Simulation summary

rhombohedral GeTe, $\mathrm{Al_{Ge}}$
functional: DD-RSH-CAM
minimum Al–Te interatomic distance in charge state +1: 2.77 Å
displacement of Al from the lattice site in charge state +1: 0.15 Å